DFT results

[HLE16] ZnHg2MgTe4 (11-20) (No. 160), film 11.3 angstroms in thickness: E_vac − E_VBM = 6.55 eV
[HSE06] w-BN (No. 186), As_N, 1 of 36 replaced: theoretical largest spacing between adjacent energy levels near the Fermi level = 5.313 eV, theoretical highest occupied to lowest unoccupied eigenvalue gap = 5.313 eV [experimental value: undoped BN (hexagonal, P63/mmc): band gap = 6.4 eV (approximate)]
[HSE06] Sr4PbS5 (I4/m), (110) surface, 20.0 Å film: E_vac − E_VBM = 4.26 eV
[r2SCAN] Zr5ScN6 (No. 12): electronic density of states near the Fermi level (within about 0.4 eV) = 0.298 states/eV per atom
[r2SCAN] Ba5Ca (P4/mmm), neutral Ca interstitial, 24-atom cell: electronic density of states near the Fermi level (within about 0.4 eV) = 1.434 states/eV per atom
[HISS] CuTiHf (110) (No. 107), film 10.7 angstroms in thickness: theoretical VBM–CBM gap = 0.00 eV
[SevenNet-l3i5 (machine-learned potential)] Ag4Au5Ge (No. 123): incompressibility = 108 GPa
[r2SCAN] VMo2 (P21/m): V/N = 14.8 Å³ per atom
[r2SCAN] In3Te2S2 (No. 2): V/N = 26.8 Å³ per atom
[PBEsol] InBi3S6 (010) (No. 11), film 8.0 angstroms in thickness: theoretical VBM–CBM gap = 1.27 eV
[HSE06] ZnTl2SiTe4 (No. 121): theoretical minimum direct energy gap = 1.023 eV
[PBEsol] WZnN2 (No. 194) (remark: without LO-TO splitting): maximum zone-center phonon frequency (no LO-TO splitting) = 728 cm-1